BaSrC₃ (space group P-1, no. 2); HSE06; calculated direct band gap: 1.17 eV; calculated Eg^SOC: 1.12 eV
AgTa₃O₈ (space group Ibam, no. 72); r2SCAN; total magnetic moment per atom: 0.00 Bohr magnetons per atom
Bi2W2O9 (space group Pbcn); HSE06; calculated Eg: 3.77 eV [observed: Bi2W2O9 (aurivillius-like): band gap 3.0 eV]
Li₃SrAlO₄ (space group P-1, no. 2); r2SCAN; shear modulus μ: 56 GPa; Young's modulus: 140 GPa
Na₂Zn₅S₆ (space group P-4m2, no. 115); r2SCAN+rVV10; calculated density: 3.75 g/cm³; decomposition energy (negative if stable): 27 meV atom⁻¹; atomization energy per atom: 3.27 eV/atom
ZnReSiO₂N₂ (space group Cm, no. 8); PBEsol; calculated density: 8.14 g/cm³; decomposition energy (negative if stable): 116 meV atom⁻¹
PbLu6Bi9Te24 (space group Cm); RPBE (remark: on (001)); electrochemical double layer capacitance per unit area at the RPBE level: 11.4 μF/cm²; E_pzc from RPBE: 0.60 V
La₂FeGaO₆ (space group P2₁/c, no. 14), ion: O, by: vacancy, directions: 1; a learned potential (on structures that it relaxed and DFT didn't); O vacancy migration barrier along the lowest-energy path (machine-learning potential): 0.57 eV